Computed values

When the first transition state in the aqueous cleavage of the Si-Si bond of Si(OH)3-SiH2OH (a cluster model of silicon) by OH⁻ (3 further explicit waters, etchant at 1 mol/L, associative path; at this point: Si-O forms) is calculated with ωB97M-V/SMD//B3LYP-D4, the WBI(Si–Si_leaving) is 0.86, the IAO partial charge of the central Si is 1.47 e, the IAO partial charge of the leaving silicon atom is 0.77 e and the WBI(Si–O, forming) is 0.20. When the first transition state in the aqueous cleavage of the Si-Si bond of SiF2-Si on an edge of a ten-atom cage cut from silicon and capped with H, as on a (100) face (a cluster model of silicon) by water (3 further explicit waters, in pure water, associative path; at this point: Si-O forms and H transfer) is calculated with ωB97M-V/SMD//B3LYP-D4, the WBI(Si–Si_leaving) is 0.90, the IAO partial charge of the central Si is 1.23 e, the IAO partial charge of the leaving silicon atom is -0.03 e and the WBI(Si–O, forming) is 0.47. We ran ωB97M-V/SMD//B3LYP-D4 on Si(OH)<sub>3</sub>-SiH<sub>3</sub>(aq) (before reaction begins at the bond denoted by the dash) and found that its WBI(Si–Si_leaving) is 0.90, its IAO partial charge of the central Si is 1.56 e, its IAO partial charge of the leaving silicon atom is 0.30 e, its highest occupied orbital eigenvalue ε<sub>H</sub> is -10.131 eV and its E<sub>LUMO</sub> (possibly a diffuse state) is 0.690 eV. We ran ωB97M-V/SMD//B3LYP-D4 on the transition state in the aqueous oxidation of the Si-Si bond of Si(OH)3-SiH3 (a cluster model of silicon) by Br2 (3 further explicit waters, etchant at 1 mol/L, one-step oxidation; at this point: 2 Si-Br bonds form, Si-Si breaks and Br-Br breaks) and found that its WBI(Si–Si_leaving) is 0.61, its IAO partial charge of the central Si is 1.63 e, its IAO partial charge of the leaving silicon atom is 0.27 e and its WBI(Si–Br, forming) is 0.15. When the second transition state in the aqueous cleavage of the Si-Si bond of Si(SiH3)2(OH)-SiH3 (a cluster model of silicon) by F⁻ (2 further explicit waters, etchant at 1 mol/L, associative path; at this point: Si-Si breaks) is calculated with ωB97M-V/SMD//B3LYP-D4, the WBI(Si–Si_leaving) is 0.21, the IAO partial charge of the central Si is 1.04 e and the IAO partial charge of the leaving silicon atom is -0.24 e. We ran ωB97M-V/SMD//B3LYP-D4 on the transition state in the aqueous cleavage of the Si-Si bond of SiH2(SiH3)-SiH3 (a cluster model of silicon) by two HF (3 further explicit waters, etchant at 1 mol/L, its parts already together, direct path with no adduct; at this point: Si-F forms, Si-Si breaks and 5 H transfers) and found that its WBI(Si–Si_leaving) is 0.21, its IAO partial charge of the central Si is 0.80 e, its IAO partial charge of the leaving silicon atom is -0.06 e and its WBI(Si–F, forming) is 0.52. We ran ωB97M-V/SMD//B3LYP-D4 on the first transition state in the aqueous oxidation of the Si-Si bond of SiH(SiH3)2-SiH3 (a cluster model of silicon) by H2O2 with F⁻ (3 further explicit waters, etchant at 1 mol/L, its parts already together, multistep oxidation; at this point: Si-O forms and 2 H transfers) and found that its WBI(Si–Si_leaving) is 0.96, its IAO partial charge of the central Si is -0.01 e and its IAO partial charge of the leaving silicon atom is 0.48 e. We ran ωB97M-V/SMD//B3LYP-D4 on the first transition state in the aqueous cleavage of the Si-Si bond of Si(SiH3)2(OH)-SiH3 (a cluster model of silicon) by HF (1 further explicit water, etchant at 1 mol/L, associative path; at this point: Si-F forms and H transfer) and found that its WBI(Si–Si_leaving) is 0.96, its IAO partial charge of the central Si is 0.53 e, its IAO partial charge of the leaving silicon atom is 0.40 e and its WBI(Si–F, forming) is 0.16. When the third transition state in the aqueous oxidation of the Si-Si bond of Si(SiH3)2F-SiH3 (a cluster model of silicon) by HO2⁻ (3 further explicit waters, etchant at 1 mol/L, multistep oxidation; at this point: Si-O forms and Si-O breaks) is calculated with ωB97M-V/SMD//B3LYP-D4, the WBI(Si–Si_leaving) is 0.93, the IAO partial charge of the central Si is 0.52 e, the IAO partial charge of the leaving silicon atom is 0.50 e and the WBI(Si–O, forming) is 0.08. We ran ωB97M-V/SMD//B3LYP-D4 on the second transition state in the aqueous oxidation of the Si-Si bond of SiH2(OH)-SiH2OH (a cluster model of silicon) by HO2⁻ (3 further explicit waters, etchant at 1 mol/L, multistep oxidation; at this point: Si-O forms, Si-Si breaks, O-O breaks and H transfer) and found that its WBI(Si–Si_leaving) is 0.73, its IAO partial charge of the central Si is 1.00 e and its IAO partial charge of the leaving silicon atom is 0.77 e. When the first transition state in the aqueous cleavage of the Si-Si bond of Si(SiH3)3-SiH3 (a cluster model of silicon) by HF (3 further explicit waters, etchant at 1 mol/L, associative path; at this point: Si-F forms) is calculated with ωB97M-V/SMD//B3LYP-D4, the WBI(Si–Si_leaving) is 0.97, the IAO partial charge of the central Si is 0.03 e, the IAO partial charge of the leaving silicon atom is 0.42 e and the WBI(Si–F, forming) is 0.13. When the first transition state in the aqueous cleavage of the Si-Si bond of Si(OH)3-SiH3 (a cluster model of silicon) by OH⁻ (no further explicit waters, etchant at 1 mol/L, associative path; at this point: Si-O forms) is calculated with ωB97M-V/SMD//B3LYP-D4, the WBI(Si–Si_leaving) is 0.89, the IAO partial charge of the central Si is 1.54 e, the IAO partial charge of the leaving silicon atom is 0.28 e and the WBI(Si–O, forming) is 0.17. When the second transition state in the aqueous cleavage of the Si-Si bond of Si(OH)F2-SiH3 (a cluster model of silicon) by HF (3 further explicit waters, etchant at 1 mol/L, associative path; at this point: Si-Si breaks) is calculated with ωB97M-V/SMD//B3LYP-D4, the WBI(Si–Si_leaving) is 0.21, the IAO partial charge of the central Si is 2.04 e and the IAO partial charge of the leaving silicon atom is -0.23 e. When the second transition state in the aqueous oxidation of the Si-Si bond of SiH2(SiH3)-SiH3 (a cluster model of silicon) by H2O2 (3 further explicit waters, etchant at 1 mol/L, multistep oxidation; at this point: Si-O forms, Si-Si breaks, O-O breaks and H transfer) is calculated with ωB97M-V/SMD//B3LYP-D4, the WBI(Si–Si_leaving) is 0.74, the IAO partial charge of the central Si is 0.16 e, the IAO partial charge of the leaving silicon atom is 0.65 e and the WBI(Si–O, forming) is 0.16. We ran ωB97M-V/SMD//B3LYP-D4 on the transition state in the aqueous cleavage of the Si-Si bond of SiH2(SiH3)-SiH3 (a cluster model of silicon) by acid hydrolysis with H3O⁺ (3 further explicit waters, etchant at 1 mol/L, direct path with no adduct; at this point: Si-O forms, Si-Si breaks and 2 H transfers) and found that its WBI(Si–Si_leaving) is 0.30, its IAO partial charge of the central Si is 0.66 e, its IAO partial charge of the leaving silicon atom is 0.05 e and its WBI(Si–O, forming) is 0.46. We ran ωB97M-V/SMD//B3LYP-D4 on the second transition state in the aqueous cleavage of the Si-Si bond of SiHF-Si on an edge of a ten-atom cage cut from silicon and capped with H, as on a (100) face (a cluster model of silicon) by HF (3 further explicit waters, etchant at 1 mol/L, associative path; at this point: Si-Si breaks) and found that its WBI(Si–Si_leaving) is 0.39, its IAO partial charge of the central Si is 1.20 e and its IAO partial charge of the leaving silicon atom is -0.34 e. We ran ωB97M-V/SMD//B3LYP-D4 on the intermediate in the aqueous oxidation of the Si-Si bond of SiH2(OH)-SiH2SiH3 (a cluster model of silicon) by H2O2 (3 further explicit waters, etchant at 1 mol/L, multistep oxidation; at this point: adduct) and found that its WBI(Si–Si_leaving) is 0.90, its IAO partial charge of the central Si is 0.91 e and its IAO partial charge of the leaving silicon atom is 0.13 e. We ran ωB97M-V/SMD//B3LYP-D4 on the first intermediate in the aqueous cleavage of the Si-Si bond of SiH3-SiH3 (a cluster model of silicon) by water (helped by NH3) (3 further explicit waters, etchant at 1 mol/L, associative path; at this point: adduct) and found that its WBI(Si–Si_leaving) is 0.97, its IAO partial charge of the central Si is 0.53 e, its IAO partial charge of the leaving silicon atom is 0.32 e and its WBI(Si–O, new bond) is 0.34. When the intermediate in the aqueous oxidation of the Si-Si bond of Si(OH)3-SiH3 (a cluster model of silicon) by H2O2 with NH3 (3 further explicit waters, etchant at 1 mol/L, its parts already together, multistep oxidation; at this point: adduct) is calculated with ωB97M-V/SMD//B3LYP-D4, the WBI(Si–Si_leaving) is 0.83, the IAO partial charge of the central Si is 1.52 e and the IAO partial charge of the leaving silicon atom is 0.26 e. We ran ωB97M-V/SMD//B3LYP-D4 on the second transition state in the aqueous cleavage of the Si-Si bond of Si(OH)2-Si on an edge of a ten-atom cage cut from silicon and capped with H, as on a (100) face (a cluster model of silicon) by HF (3 further explicit waters, etchant at 1 mol/L, associative path; at this point: Si-Si breaks) (remark: the vibrations don't confirm a saddle) and found that its WBI(Si–Si_leaving) is 0.24, its IAO partial charge of the central Si is 1.52 e and its IAO partial charge of the leaving silicon atom is -0.40 e. We ran ωB97M-V/SMD//B3LYP-D4 on the intermediate in the aqueous oxidation of the Si-Si bond of SiH2F-SiH3 (a cluster model of silicon) by H2O2 (3 further explicit waters, etchant at 1 mol/L, multistep oxidation; at this point: adduct) and found that its WBI(Si–Si_leaving) is 0.93, its IAO partial charge of the central Si is 0.92 e, its IAO partial charge of the leaving silicon atom is 0.31 e and its WBI(Si–O, new bond) is 0.40. We ran ωB97M-V/SMD//B3LYP-D4 on the first intermediate in the aqueous oxidation of the Si-Si bond of SiH2-SiH2 in the ring SiH2(SiH2)3 (a cluster model of amorphous silicon) by HO2⁻ (3 further explicit waters, etchant at 1 mol/L, multistep oxidation; at this point: with the bond whole) and found that its WBI(Si–Si_leaving) is 0.90, its IAO partial charge of the central Si is 0.13 e and its IAO partial charge of the leaving silicon atom is 0.56 e. When the first transition state in the aqueous cleavage of the Si-Si bond of Si(SiH3)(SnH3)(OH)-SiH3 (a cluster model of SiGeSn) by HF (3 further explicit waters, etchant at 1 mol/L, associative path; at this point: Si-F forms and 2 H transfers) is calculated with ωB97M-V/SMD//B3LYP-D4, the WBI(Si–Si_leaving) is 0.95, the IAO partial charge of the central Si is 0.62 e, the IAO partial charge of the leaving silicon atom is 0.34 e and the WBI(Si–F, forming) is 0.21. When the intermediate in the aqueous cleavage of the Si-Si bond of Si(SiH3)(OH)2-SiH3 (a cluster model of silicon) by water (helped by NH3) (3 further explicit waters, etchant at 1 mol/L, associative path; at this point: adduct) is calculated with ωB97M-V/SMD//B3LYP-D4, the WBI(Si–Si_leaving) is 0.89, the IAO partial charge of the central Si is 1.11 e and the IAO partial charge of the leaving silicon atom is 0.28 e. We ran ωB97M-V/SMD//B3LYP-D4 on the third transition state in the aqueous cleavage of the Si-Si bond of SiF3-SiH3 (a cluster model of silicon) by HF2⁻ (3 further explicit waters, etchant at 1 mol/L, associative path; at this point: Si-Si breaks and H transfer) and found that its WBI(Si–Si_leaving) is 0.22, its IAO partial charge of the central Si is 2.00 e and its IAO partial charge of the leaving silicon atom is -0.18 e. When the transition state in the aqueous cleavage of the Si-Si bond of SiH(SiH3)2-SiH3 (a cluster model of silicon) by acid hydrolysis with H3O⁺ (3 further explicit waters, etchant at 1 mol/L, direct path with no adduct; at this point: Si-O forms, Si-Si breaks and 2 H transfers) is calculated with ωB97M-V/SMD//B3LYP-D4, the WBI(Si–Si_leaving) is 0.23, the IAO partial charge of the central Si is 0.48 e, the IAO partial charge of the leaving silicon atom is -0.01 e and the WBI(Si–O, forming) is 0.48. When the intermediate in the aqueous oxidation of the Si-Si bond of SiH(SiH3)F-SiH3 (a cluster model of silicon) by H2O2 (3 further explicit waters, etchant at 1 mol/L, multistep oxidation; at this point: adduct) is calculated with ωB97M-V/SMD//B3LYP-D4, the WBI(Si–Si_leaving) is 0.95, the IAO partial charge of the central Si is 0.76 e, the IAO partial charge of the leaving silicon atom is 0.34 e and the WBI(Si–O, new bond) is 0.40. We ran ωB97M-V/SMD//B3LYP-D4 on the second transition state in the aqueous cleavage of the Si-Si bond of Si(OH)3-SiH3 (a cluster model of silicon) by OH⁻ with N(CH3)4⁺ (3 further explicit waters, etchant at 1 mol/L, its parts already together, associative path; at this point: Si-Si breaks) and found that its WBI(Si–Si_leaving) is 0.41, its IAO partial charge of the central Si is 1.77 e and its IAO partial charge of the leaving silicon atom is -0.16 e. We ran ωB97M-V/SMD//B3LYP-D4 on the intermediate in the aqueous cleavage of the Si-Si bond of Si(OH)3-SiH3 (a cluster model of silicon) by HF (2 further explicit waters, etchant at 1 mol/L, associative path; at this point: adduct) and found that its WBI(Si–Si_leaving) is 0.86, its IAO partial charge of the central Si is 1.57 e, its IAO partial charge of the leaving silicon atom is 0.26 e and its WBI(Si–F, new bond) is 0.44. We ran ωB97M-V/SMD//B3LYP-D4 on the first transition state in the aqueous cleavage of the Si-Si bond of SiHF-Si on an edge of a ten-atom cage cut from silicon and capped with H, as on a (100) face (a cluster model of silicon) by water (3 further explicit waters, in pure water, associative path; at this point: Si-O forms and 2 H transfers) and found that its WBI(Si–Si_leaving) is 0.94, its IAO partial charge of the central Si is 0.79 e, its IAO partial charge of the leaving silicon atom is 0.01 e and its WBI(Si–O, forming) is 0.51. We ran ωB97M-V/SMD//B3LYP-D4 on the second transition state in the aqueous cleavage of the Si-Si bond of Si(SiH3)2(OH)-SiH3 (a cluster model of silicon) by HF with H3O⁺ (3 further explicit waters, etchant at 1 mol/L, its parts already together, associative path; at this point: Si-Si breaks and 2 H transfers) and found that its WBI(Si–Si_leaving) is 0.07, its IAO partial charge of the central Si is 1.11 e and its IAO partial charge of the leaving silicon atom is -0.22 e. We ran ωB97M-V/SMD//B3LYP-D4 on the first intermediate in the aqueous cleavage of the Si-Si bond of SiH(SiH3)2-SiH3 (a cluster model of silicon) by water (helped by ethylenediamine) (3 further explicit waters, etchant at 1 mol/L, associative path; at this point: adduct) and found that its WBI(Si–Si_leaving) is 0.96, its IAO partial charge of the central Si is 0.27 e, its IAO partial charge of the leaving silicon atom is 0.35 e and its WBI(Si–O, new bond) is 0.36.